Computed values

Formula; Case; Method; Remark; Isotropic ⁶⁹Ga hyperfine coupling a [MHz]; Axial ⁶⁹Ga hyperfine coupling b (A∥ = a + 2b) [MHz]
wurtzite gallium nitride; nearest-neighbor Mn_Ga–F_i pair, charge 0, spin 3/2, about Cs symmetry, nucleus: Ga with 4 N at 1.93 to 1.96 Å, 3.19 Å from the atom with the most spin, mean of 2 alike; PBEsol on HSE06 geometries; the isotropic part lacks core polarization; 17.8; 0.76
β-gallium oxide; point defect Re_Ga, charge +3, spin 1/2, on the Ga site with 6 O at a mean 2.00 Å, about Cs symmetry, nucleus: Ga with 4 O at 1.81 to 1.92 Å, 3.42 Å from the atom with the most spin, mean of 2 alike; PBEsol on HSE06 geometries; the isotropic part lacks core polarization; 75.5; 4.81